DFT results

monoclinic ZrO2 [P21/c], C on O's site next to Sc on Zr's site, charge 0, spin 1/2, on the O site with 3 Zr at a mean 2.09 Å, about C1 symmetry, nucleus: O with 3 Zr at 2.15 to 2.25 Å and 1 Sc at 2.21 Å, 2.66 Å from the atom with the most spin / r2SCAN on HSE06 geometries (remark: this charge is never the stable one; in a test radical the isotropic part was over 25% off the all-electron value) / Fermi contact hyperfine coupling a$_{iso}$ of ¹⁷O -23.0 MHz / anisotropic ¹⁷O hyperfine coupling constant b (A∥ = a + 2b) -6.43 MHz
alpha-aluminum(III) oxide [R$\bar{3}$c, No. 167], fluorine-zinc pair ($\mathrm{F_{O}}$–$\mathrm{Zn_{Al}}$), charge +1, spin 1/2, about C1 symmetry, nucleus: O with 3 Al at 1.91 to 2.00 Å, with the most spin / DD-PBE0 on HSE06 geometries / Fermi contact hyperfine coupling a$_{iso}$ of ¹⁷O -56.1 MHz / anisotropic ¹⁷O hyperfine coupling constant b (A∥ = a + 2b) -119 MHz / ¹⁷O quadrupole coupling constant -13.0 MHz / atomic spin population (Voronoi partitioning) 0.762 electrons
monoclinic hafnium(IV) oxide, carbon-niobium pair ($\mathrm{C_{O}}$–$\mathrm{Nb_{Hf}}$), charge -2, spin 1/2, on the O site with 4 Hf at a mean 2.20 Å, about C1 symmetry, nucleus: O with 3 Hf at 2.12 to 2.22 Å and 1 Nb at 2.22 Å, 2.22 Å from the atom with the most spin / PBEsol on HSE06 geometries / Fermi contact hyperfine coupling a$_{iso}$ of ¹⁷O -2.02 MHz / anisotropic ¹⁷O hyperfine coupling constant b (A∥ = a + 2b) -3.90 MHz / ¹⁷O quadrupole coupling constant -1.04 MHz / atomic spin population (Voronoi partitioning) 0.038 electrons
quartz (silicon(IV) oxide) [P3$_{2}$21, No. 154], boron-sodium pair ($\mathrm{B_{Si}}$–$\mathrm{Na_{i}}$), charge +1, spin 1/2, about C1 symmetry, nucleus: O with 1 B at 1.36 Å and 1 Si at 1.61 Å, 2.8 Å from the atom with the most spin / r2SCAN on HSE06 geometries (remark: not fully relaxed; in a test radical the isotropic part was over 25% off the all-electron value) / Fermi contact hyperfine coupling a$_{iso}$ of ¹⁷O -4.27 MHz / anisotropic ¹⁷O hyperfine coupling constant b (A∥ = a + 2b) -4.67 MHz